compound; space group; theory; pressure coefficient of the band gap dE_g/dP [meV/GPa]; computed hydrostatic deformation potential of the gap (dE_g/dlnV) [eV]; computed dE_g^dir/d ln V [eV]; incompressibility K [GPa]
Ba3SnS5; I4/mcm; r²SCAN+rVV10; -4.0; 0.16; 0.16; 40.8